Simulation summary

[SevenNet-0 (machine-learned potential)] Mg1 S6 Zn5 [C2/m]: softest optical mode frequency at q = 0 (negative if unstable) = 51.39 cm-1
[DFT-HSE06] Ga2 In1 Se2 [R3m]: softest optical mode frequency at q = 0 (negative if unstable) = 55.40 cm-1